Simulation summary

compound, case, functional, remark, result
gas-phase dissociative ionization e⁻ + AlMe(NCO) → Al(NCO) + CH3⁺ + 2 e⁻, -, CCSD(T)//ωB97X-D3(BJ), not checked against measurements, thermochemical threshold energy at 0 K 11.28 eV
Si–O bond cleavage in Si(OH)F2-OSiH3 (a cluster model of SiO2) by NH2O⁻ in aqueous solution, "associative alternative to the lowest reaction path identified, at 1 M etchant with 3 more explicit waters", PBE0-D3(BJ)/SMD//B3LYP-D4, this method missed its lab check, Gibbs energy barrier at 25 °C (largest rise from the reactants or any minimum reached first) 84.5 kJ/mol
Si0.5Ge0.5(100)-(2×1) slab whose dimer atoms each carry one Cl, "surface Ge atom (bonded to Cl, 2 Si and Ge; 2.1 Å below the surface's top heavy atom; one of 2 alike)", HSE06 ΔSCF on r2SCAN+rVV10 geometries, one random arrangement of the alloy; a 3p hole stands in for the 3d one, "core-level Ge 3d5/2 binding energy (from the vacuum level, calibrated to one measured line) 35.67 eV; core-level Ge 3d5/2 binding-energy shift (relative to the substrate's own line) 0.56 eV"
isolated Cu adatom on the clean (001) surface of tetragonal β-Mo2N-type W2N, -, RPBE, "the same calculation in r2SCAN+rVV10 missed its lab check on metal adatoms; the surface is metastable, as it has a lower form", adsorption energy from the free atom (negative if bound) -2.905 eV